Simulation summary

Si on Hf's site next to Ti on Hf's site in HfO2 in Pca21 (charge +1, spin 1/2, about C1 symmetry, nucleus: O with 1 Si at 1.86 Å and 2 Hf at 2.08 to 2.21 Å, 2.27 Å from the atom with the most spin) was studied in DD-PBE0 on HSE06 geometries (remark: a lower, rearranged state exists; the electron may be partly the host's own), where its isotropic hyperfine interaction with the oxygen-17 nucleus equals -40.2 MHz, its ¹⁷O dipolar hyperfine coupling T (A∥ = a_iso + 2T) equals -37.5 MHz, its C_Q(¹⁷O) equals -2.86 MHz and its site spin magnetisation (Voronoi-cell integration) equals 0.222 electrons.
Within DD-PBE0 on HSE06 geometries, Cl incorporated on the O sublattice paired with Hf incorporated on the Al sublattice in sapphire (Al2O3) (charge +1, spin 1/2, about C1 symmetry, nucleus: O with 3 Al at 1.81 to 1.96 Å and 1 Hf at 2.01 Å, 2.01 Å from the atom with the most spin) is found to have an isotropic hyperfine interaction with the oxygen-17 nucleus of 0.90 MHz, a ¹⁷O dipolar hyperfine coupling T (A∥ = a_iso + 2T) of -6.53 MHz, a C_Q(¹⁷O) of 2.10 MHz and a site spin magnetisation (Voronoi-cell integration) of 0.065 electrons.
Within r²SCAN on HSE06 geometries, La on Zr's site next to Ti on Zr's site in monoclinic ZrO2 in P21/c (charge -2, spin 1/2, about C1 symmetry, nucleus: O with 1 Ti at 1.92 Å, 1 Zr at 2.05 Å and 1 La at 2.27 Å, 1.92 Å from the atom with the most spin) (remark: in a test radical the isotropic part was over 25% off the all-electron value) is found to have an isotropic hyperfine interaction with the oxygen-17 nucleus of 3.44 MHz and a ¹⁷O dipolar hyperfine coupling T (A∥ = a_iso + 2T) of -2.52 MHz.